Calculated properties

Within ωB97M-V/SMD//B3LYP-D4 with 12 explicit outer waters, the aqueous equilibrium [Au(NO3)(H2O)3]²⁺ + NO3⁻ ⇌ [Au(NO3)2(H2O)2]⁺ + H2O (ligand, in any protonation state: nitrate) (remark: this method missed its lab check; the method's mean absolute error on like measurements is 2.5 log units) is found to have a decadic logarithm of the complexation constant at 25 °C of 1.4 and a ΔG°_rxn(25 °C) of -8.0 kJ/mol.

the reaction HCOOH* → HCO* + OH* on Ru(10-15) precovered with 1.8 acac per nm² (1.69 nm² cell, acac: acetylacetonate) was studied in rev-vdW-DF2, where its C–O distance in the transition state, breaking bond equals 2.01 Å, its magnitude of the imaginary vibrational wavenumber at the saddle point, slab kept rigid equals 278 cm^-1, its q$_{ads}$(TS), net Bader charge equals -0.67 e and its ZPE correction to E$_a$,fwd equals -0.08 eV.

A Zn atom (bonded to 4 O; 3.67 Å from the defect) at interstitial H (charge -1; as a hydroxyl; nearest metals Ga at 2.4 Å, Ga at 2.6 Å, Zn at 2.7 Å, Ga at 3.0 Å and Ga at 3.2 Å) in gallium zinc oxide (amorphous, 5 Ga per 1 Zn) was studied in LAK on r²SCAN geometries (remark: such values missed their lab check; a learned potential made the glass; metals trap two of the electrons; includes a lasting rearrangement of the glass), where its ⁶⁷Zn NMR quadrupolar coupling parameter C_Q equals 12.4 MHz.

An Al atom (bonded to 2 C, and to F of the surface) of intact adsorbed AlEt3 on fluorinated monoclinic HfO2(-111), with 18.3 F per nm² (coverage 0.76 per nm²) was studied in r²SCAN ΔSCF on r²SCAN+rVV10 geometries (remark: its lab check passed, but had no case like this; the surface is metastable, as it has a lower form; partly dissociated, with a bond stretched by over 18%; its calibration, in a metal, may not carry over; a bond of the surface opens), where its Al 2p3/2 binding energy (referenced to the vacuum level of the adsorbate-free surface, calibrated to one measured line) equals 80.14 eV.

Within r2SCAN meta-GGA, the O interstitial near the Al$_2$O$_3$/4H-SiC(0001) interface (0.5 Å into the amorphous Al2O3 from interface 2, the C face, (000-1), of 4H-SiC against Al2O3, bonded to 3 Al at charge 0, bonded to 4 Al at charge -2, Fermi level at the VBM of 4H-SiC, against O2 molecules) (remark: one site in one model; includes a wider rearrangement of the stack; the defect moves or rebonds away from this site; not converged with the cell's size; not checked against measurements) is found to have an E^f (q = 0) of -2.25 eV.

The (V$_{\mathrm{Ga}}$–B$_{\mathrm{Ga}}$) defect complex in alpha-GaN (charge 0, C1 symmetry, local vibrational mode: the 5th highest of 6, in a phonon gap) was studied in r2SCAN meta-GGA (remark: its lab check passed, but had no case like this; the ground state's spin is unsure), where its harmonic wavenumber ν̃ equals 444 cm^-1 and its harmonic LVM frequency for ¹⁰B instead of ¹¹B at the defect B site equals 448 cm^-1.

SiH$_2$Cl$_2$* dissociation into SiHCl$_2$* and H* on Si-terminated NbSi$_2$(10$\bar{1}$2) with 16.3 preadsorbed F atoms per nm² (1.53 nm² surface supercell) was studied in optB88-vdW//rev-vdW-DF2 (remark: the same calculation in rev-vdW-DF2 missed its lab check on clean surfaces' barriers; the surface itself rearranges; the layer rearranges into a higher form than its reference, and a lower one may exist; an adsorbed state may be short-lived; the layer has a lower arrangement that the search missed; counts from the reactant's rearranged layer; may include a further rebuilding of the surface; no saddle, and the path may rise further), where its E$_{max}$(proposed path) − E(separately adsorbed products) equals 0.03 eV.

Mn diffusion by exchange with a vacancy in MoC (molybdenum carbide) (P$\bar{6}$m2) (Mo-site substitutional–vacancy pair, vacancy also on the Mo site) was studied in optB86b-vdW on r²SCAN geometries, where its magnetic moment of Mn at the transition state equals 0.98 μB.

Be$_{\mathrm{Al}}$ in Al$_2$SbAs (P$\bar{4}$m2) (atomically ordered alloy) was studied in r²SCAN+rVV10 with HSE06 band edges (remark: this method missed its lab check), where its most positive stable charge state equals 0.00 e and its lowest charge state that is stable equals -1 e.

Within r2SCAN meta-GGA, Ir diffusion by exchange with a vacancy in Ni-Al compound Ni$_2$Al$_3$ (P$\bar{3}$m1) (at a Ni lattice site with a paired Ni vacancy, rich limits bounded by the pure elements or by spontaneously forming vacancies, no competing compounds included) (remark: this method missed its lab check; diffusion in real samples may be far faster) is found to have a diffusion activation energy at the equilibrium vacancy concentration under Ni-rich conditions of 5.19 eV and a diffusion activation energy at the equilibrium vacancy concentration under Al-rich conditions of 3.59 eV.

Within r2SCAN meta-GGA, a Ga atom (bonded to 4 O; 3.00 Å from the defect) at an O vacancy with one H 3.8 Å away (charge -1; as H on metal; the missing O was bonded to 2 Ga and 1 Zn; the metals nearest to the vacant site are Zn at 1.7 Å, Ga at 1.8 Å, Zn at 2.1 Å, Zn at 2.4 Å and Zn at 2.8 Å) in gallium zinc oxide (amorphous, 1 Ga per 2 Zn) (remark: such values missed their lab check; a learned potential made the glass; metals trap two of the electrons, and in HSE06 such forms are almost never as stable as charge +1) is found to have a ⁷¹Ga QCC (C_Q) of 28.1 MHz and a quadrupole asymmetry parameter η of 0.81.

Within ωB97M-V/SMD//B3LYP-D4 with no outer waters, aqueous [Mn(C2H7O7P2)(H2O)4]⁺ (octahedral, sextet, ligand bound by 2 phosphoryl O, protonated at alcohol O and phosphoryl O ×3; ligand, in any protonation state: 1-hydroxyethane-1,1-diphosphonate) is found to have a smallest Wiberg bond order of the Mn–O–P bonds to the ligand of 0.16, a greatest Mn–phosphoryl O bond order (Wiberg) to the ligand of 0.19 and a Wiberg bond index (WBI) of the Mn–water bond of 0.15.

an O vacancy with added NH near the interface of amorphous Al$_2$O$_3$ on amorphous SiO$_2$ (1.2 Å into the a-Al$_2$O$_3$ from interface 1) was studied in HSE06 hybrid DFT (remark: one site in one model; a nearby site is lower; a lower state of another sort isn't counted; includes a wider rearrangement of the stack; a lower structure may be missing; the passivant doesn't stay bonded at the defect; not checked against measurements), where its BE relative to a free NH radical (positive = bound), charge state +2 initial and final equals 2.09 eV.

Within RPBE on r²SCAN geometries, K on Ti's site in amorphous TiN (mean over sites) (remark: not checked against measurements; a learned potential made the glass; some hops end in hardly any well; sites were chosen for an easy hop of the host's atom) is found to have a barrier to jump into a neighbouring Ti vacancy of 0.64 eV.

gaseous Ga(OMe)3 (name: trimethoxogallium) was studied in binary-encounter-Bethe (BEB) theory on G0W0 levels//ωB97X-D3(BJ) (remark: not checked against measurements), where its electron-impact TICS at 100 eV equals 17.1 Å², its electron-impact TICS at 200 eV equals 14.4 Å², its electron-impact TICS at 500 eV equals 8.95 Å² and its electron-impact TICS at 1000 eV equals 5.60 Å².

Within HSE06 on r²SCAN geometries, an O atom (bonded to 1 In and 4 Zn; to 4 Zn without the defect; 2.58 Å from the defect) at interstitial H (charge -1; as H on metal; nearest metals Zn at 1.5 Å, Zn at 1.8 Å, Zn at 2.1 Å, Zn at 2.7 Å and Zn at 3.1 Å) in indium zinc oxide (amorphous, 1 In per 3 Zn) (remark: such values missed their lab check; a learned potential made the glass; usually not the lowest form at this charge) is found to have an oxygen-17 quadrupolar coupling C_Q of 2.71 MHz.

Ti(OH)F$_2$-OTi(OH)$_3$ (TiO$_2$ cluster model) + HF + H$_3$O⁺ at TS1 of aqueous Ti-O bond cleavage (3 further explicit waters, etchant at 1 mol/L, its parts already together, a path on which the metal first binds the new group; at this point: Ti-F forms and H transfer) was studied in B3LYP-D4/C-PCM, where its Ti-O bond distance (bond to the leaving group) equals 1.825 Å, its imag. freq. (abs. value) equals 39 cm^-1, its bond-forming Ti–F distance equals 3.226 Å and its forming bond–leaving group bond angle equals 75 degrees.

The band of the O-H stretch of hydrogen-bonded OH bonded to Si (the higher in wavenumber of 2 such; one mode per cell) at the reacting site after the step Hf-O-H* + ZnEt2 → Hf-O-ZnEt* + C2H6 (earlier: HfCl4 binds at O-H and loses Cl as HCl, then H2O replaces the grafted group's Cl with OH, releasing HCl (three times)) on α-cristobalite SiO$_2$(101) surface with 4.9 single silanol groups per nm² (1.6 nm² supercell) was studied in DFT (PBEsol) (remark: such values missed their lab check in r2SCAN+rVV10; another conformer than in r2SCAN+rVV10; the product may have lower forms), where its band position (harmonic approximation) equals 3106 cm^-1.

Within PBE0-D3(BJ)/SMD//B3LYP-D4, OH⁻-mediated Si–O bond scission in the SiO$_2$ model cluster SiF$_3$-OSiF$_3$ in water (3 added explicit waters, c(etchant) = 1 mol/L, along the associative path) (remark: this method missed its lab check) is found to have a Gibbs energy of activation at 25 °C taken as the largest increase from the reactants or any preceding minimum of 43.7 kJ/mol and a log₁₀(k$_{TST}$/s⁻¹) per bond (25 °C, [etchant] = 1 M) of 5.1.

Within r²SCAN+rVV10, the reaction NH3(g) + CH3* → NH2* + CH4(g) (exchange with a surface group; the molecule's H atom bonds to the surface group's C atom, and the rest of the molecule stays on the surface) at a surface Ga atom on GaN(10$\bar{1}$0), otherwise clean, with a single Al in the closest top site of the same kind not bonded to the site (H* on an N next to the site, 1.32 nm² cell) is found to have a d(H–C) at the TS (bond formed) of 1.25 Å, a transition-state interatomic distance of the N–H bond broken in the reaction of 1.60 Å, a transition-state interatomic distance of the Ga–C bond broken in the reaction of 2.25 Å and a lower bound on the TS imaginary frequency of 691 cm^-1.

Zn$_2$SnO$_4$ (P$_{4122}$) with 12.5% of the Zn sites occupied by Ga (3.1×10²¹ cm⁻³) (uncharged dopants in a regular array, each next to 6 oxygen atoms, r2SCAN lattice as before doping, point symmetry 2 at the dopant, SOC ignored) was studied in TASK on r²SCAN geometries (remark: not checked against measurements; another form is close in energy, and other methods may prefer it), where its n/N$_D$ equals 1.

Within HSE06 hybrid DFT, Pt$_{\mathrm{Ga}}$ in zinc-blende GaAs (F$\bar{4}$3m) (charge -2, spin 1/2, about Cs symmetry, nucleus: Pt with 4 As at 2.41 to 2.42 Å, part of the defect and with the most spin) is found to have a ∫(ρ↑ − ρ↓) dV over the atom's Voronoi cell of 0.434 electrons, a s-orbital spin population in the atom's PAW sphere of 0.003 electrons, a p contribution to the site's PAW-sphere spin magnetisation of 0.015 electrons and an integrated d spin density inside the atomic PAW sphere of 0.306 electrons.

Within LAK on r²SCAN geometries, an O atom (bonded to 1 Ga and 3 Zn at 1.89 to 2.35 Å) in amorphous In-Ga-Zn oxide (In:Ga:Zn = 1:3:2) (defect-free, quenched sample 6) (remark: such values missed their lab check; a learned potential made the glass) is found to have an oxygen-17 quadrupolar coupling C_Q of 3.30 MHz.

Within DD-PBE0 on HSE06 geometries, Pt$_{\mathrm{Ti}}$ in rutile (TiO$_2$) (charge +2, spin 1, about C1 symmetry, nucleus: Pt with 6 O at 1.91 to 1.97 Å, part of the defect, 1.91 Å from the atom with the most spin) (remark: transition-metal guests' couplings missed their lab check; the orbital term is left out, and may be large) is found to have a b(¹⁹⁵Pt) (A$_∥$ = a$_{iso}$ + 2b) of 67.1 MHz.